First-principles data

AlB2-type TiB$_2$ in P6/mmm, No. 191, +1.12% shear strain between [0001] and [1-100]; SevenNet-0 (machine-learned potential); lowest ω$_{opt}$(Γ) (< 0 if imaginary): 348.6 cm⁻¹
B2 FeCo in Pm$\bar{3}$m, No. 221; LDA; elastic stiffness coefficient c$_{12}$: 211.6 GPa; elastic stiffness coefficient c$_{44}$: 155.6 GPa; maximum spin magnetic moment on a single atom: 2.586 Bohr magnetons; VRH Poisson's ratio: 0.319; speed of sound (longitudinal, polycrystalline): 6.514 km/s; S-wave velocity of the polycrystalline material: 3.355 km/s [measured: ordered moment = 3 μB (B2, for Fe, ordered alloy, approximate value, polarised neutron diffraction)]